## Mn3Fe3Sn2 (space group P-6m2)
AM05 results
computed energy gap: 0.00 eV